- one Nb atom on an ideal, vacancy-free GaS ML membrane (freestanding): RPBE on r²SCAN+rVV10 geometries (remark: not checked against measurements; the top is a crossing of two electronic states; a trap on the path costs more to leave; the highest hop lies on one face, not in the crossing) out-of-plane migration barrier through the layer from the landing site 0.15 eV
- an adlayer of atomic H on Si-terminated HfSi(210) (axes b < c < a), 1.07 nm² cell: harmonic free energies on rev-vdW-DF2 (remark: not checked against measurements; rough, and ignores reactions) equilibrium surface density of the adlayer, 200 °C, 10 Pa H$_2$ 0.0 per nm², equilibrium surface density of the adlayer, 300 °C, 10 Pa H$_2$ 0.0 per nm², equilibrium surface density of the adlayer, 400 °C, 10 Pa H$_2$ 0.0 per nm²
- free-standing (101) slab of tetragonal (P42/nmc) HfO$_2$ with 5 cation layers, indices w.r.t. 3.6×3.6×5.2 Å cell, O swapped for 2 Cl on both sides, 1× per side per 45 Å²: r²SCAN+rVV10 (remark: not checked against measurements) specific surface energy (mean of both faces, relative to the crystal and free HCl and H2O at 0 K) 0.74 J/m2, total energy referenced to the monoclinic (P21/c) bulk crystal and isolated HCl and H$_2$O at T = 0 K 334.3 meV per cation, bulk energy difference ΔE, parent phase minus monoclinic (P21/c) phase 127.8 meV per cation, E(products) − E(reactants) per O replaced by 2 Cl when the clean slab reacts with HCl and liberates H$_2$O -2.278 eV, absolute vacuum-level difference between the two surfaces 0.00 eV, change in ionization potential relative to the bare film (from the bulk VBM, averaged over both surfaces) 1.01 eV
- free pair of neutral platinum and mercury atoms, Φ = V/V$_C$, with V$_C$ the bare-nucleus Coulomb repulsion, lowest electronic state found: scalar-relativistic r²SCAN (remark: not checked against measurements; lacks spin-orbit coupling, which matters here) interatomic screening function at 2 Å separation 5.69e-05, interatomic screening function at 2.2 Å separation 4.68e-07, interatomic screening function at 2.4 Å separation -2.07e-05
- gaseous Ta(tBu)Cl4, name: (tert-butyl)tetrachlorotantalum: ωB97M-V//ωB97X-D3(BJ) C 2p character of the vertically ionized orbital 49 %, Ta 5d character of the vertically ionized orbital 19 %, H 1s character of the vertically ionized orbital 16 %, Cl 3p character of the vertically ionized orbital 8 %, r$_{rms}$ (ionized orbital, vertical ionization) 1.9 Å
- PtSi(011) (axes b < a < c), Si-terminated, with an atomic O adlayer, slab cell with a surface area of 1.58 nm²: r²SCAN+rVV10//rev-vdW-DF2 (remark: not checked against measurements; the surface itself rearranges; may be far too high, as forms that rebuild the surface were set aside) mean formation energy per adsorbate at 7.6 per nm², against O$_2$(g) -3.11 eV, mean formation energy per adsorbate at 10.8 per nm², against O$_2$(g) -2.96 eV
- beta-Si$_3$N$_4$, Rh incorporated on the Si sublattice (Rh$_{Si}$), net spin moment: 3 μB for charge -2, 2 μB for charge -3, metastable defect configuration for charge -3: HISS (remark: one charge is never the lowest (negative U); such values missed their lab check) Franck–Condon shift d$_{FC}$ in charge state -2, from the geometry of charge state -3 0.78 eV, Huang–Rhys factor in charge state -2, starting from the geometry of charge state -3 23, effective vibrational quantum ħΩ at charge -2 along the generalized coordinate Q between charge states -2 and -3 26 meV, Franck–Condon shift d$_{FC}$ in charge state -3, from the geometry of charge state -2 0.70 eV, Huang–Rhys factor in charge state -3, starting from the geometry of charge state -2 22, effective vibrational quantum ħΩ at charge -3 along the generalized coordinate Q between charge states -2 and -3 24 meV
- the reactant complex of the gas-phase reaction Hf(CH3O)3Cp + Si(OH)2(OSiH3)2 → Hf(OSi(OH)(OSiH3)2)(CH3O)2Cp + CH3OH, singlet; second reactant: a molecular model of a geminal silanol; surface modeled: silica: PW6B95-D3(BJ)//ωB97X-D3(BJ) (remark: not checked against measurements) H − H(separated reactants) at 298 K -71.2 kJ mol⁻¹
- adsorbed AlCl3 on an unsupported MoS2 monolayer, coverage 0.72 per nm², intact: HSE06-D3//r²SCAN+rVV10 (remark: not checked against measurements) adsorption energy with respect to 1/2 Al$_2$Cl$_6$(g) -0.38 eV
- amorphous In-Ga-Zn-O (In:Ga:Zn = 1:3:6), Zn atom (neighbours O at 1.88, 1.95, 1.99 and 2.14 Å; nearest metal Zn at 2.82 Å; 2.38 Å from the defect) at an O vacancy (charge +1; the missing O was bonded to 2 Ga and 2 Zn; nearest metals Ga at 1.9 Å, Zn at 2.4 Å, Zn at 2.4 Å, Ga at 2.7 Å and Ga at 3.5 Å): LAK on r²SCAN geometries (remark: not checked against measurements; a learned potential made the glass; the isotropic part lacks core polarization; this form is never the stable one in HSE06) isotropic part of the ⁶⁷Zn hyperfine interaction -1.6 MHz, principal value of A(⁶⁷Zn) with the smallest magnitude 1.3 MHz, principal ⁶⁷Zn HFCC (middle in magnitude) -2.3 MHz, ⁶⁷Zn hyperfine principal value (largest in magnitude) -3.8 MHz
- the reaction CH3F* → CH3* + F* on N-terminated ε-TaN(10-11): RPBE//rev-vdW-DF2 (remark: not checked against measurements) reaction energy at infinite separation of the adsorbed species -3.01 eV
- gaseous MoF(OH)⁺, quartet, cation of: fluoro(hydroxo)molybdenum: ωB97X-D3(BJ) distance between Mo and F 1.801 Å, distance between Mo and O 1.777 Å, angle subtended at Mo by F and O 145 degrees
- transition state for diffusion of N into the Si-terminated tetragonal MoSi2(112) surface, between the most stable absorbed states of N at depths ≤ 2.15 Å and 2.15–4.3 Å, at 1.2 atoms/nm²: rev-vdW-DF2 frozen-host vibration frequency of the nitrogen atom for the softer of its two modes transverse to the path 578 cm^-1, N local vibrational mode (LVM) frequency, higher of two normal to the migration path, host frozen 611 cm^-1
- Si (space group Fd$\bar{3}$m, no. 227), silicon recoil atom, [-1 -0.52 -0.09] recoil in a 144-atom cell at 0 K, 4-fold Si coordination, launched 43° from the vector to a bonded neighbour, initial line of flight passing 1.2 Å from the Si atom 3.7 Å ahead: r²SCAN molecular dynamics (remark: not checked against measurements; may be too low, as the damage wasn't relaxed; from the kinematics of one head-on collision with a free atom) kinematic threshold energy E$_{th}$ of incident H ions for any lasting lattice damage 256 eV, kinematic threshold energy E$_{th}$ of incident He ions for any lasting lattice damage 78.3 eV, kinematic threshold energy E$_{th}$ of incident B ions for any lasting lattice damage 42.6 eV, kinematic threshold energy E$_{th}$ of incident F ions for any lasting lattice damage 35.5 eV, kinematic threshold energy E$_{th}$ of incident Ar ions for any lasting lattice damage 35.3 eV, kinematic threshold energy E$_{th}$ of incident As ions for any lasting lattice damage 43.1 eV
- gas-phase dissociation SnMeCl3 → SnCl3 + CH3: ωB97M-V//ωB97X-D3(BJ) (remark: not checked against measurements) bond dissociation energy (BDE) at 0 K 2.92 eV
- CH3CCH2 adsorbed on Si-terminated tetragonal WSi2(112): rev-vdW-DF2 closest C(ads)–Si(surf) contact 1.89 Å, maximum C–H bond distance in the adsorbate 1.10 Å, maximum C-C bond length within the adsorbate 1.50 Å